Simulation summary

RPBE on r²SCAN geometries run on Rh_Ru substitutional defect in amorphous Ru46W28N26, mean of the per-site values (remark: not checked against measurements; a learned potential made the glass; only 2 sites gave a value) finished: substitution energy (against bulk Rh and bulk Ru) = -0.03 eV
r²SCAN+rVV10 on rescaled rev-vdW-DF2 geometries run on Cu(100) with one top-layer Cu atom replaced by F, fluorine relaxes away from the ideal site (remark: the same calculation in rev-vdW-DF2 missed its lab check on pure metals) finished: substitution energy (F taken from gaseous HF minus ½ H2, Cu returned to solid Cu) = -0.25 eV, segregation energy (from the like site 5.4 Å deep, negative if this site is favored) = -2.13 eV